First-principles data

formula  space group  system  method  remark  vertical photoionization energy for electron emission from charge state +1 [eV]
β-Ga2O3  C2/m  Nb on Ga's site, on the Ga site with 6 O neighbours at a mean 2.00 Å, net spin 0 μB at charge +2 and 1 μB at charge +1  r2SCAN meta-GGA  such energies were too low in their lab check  1.67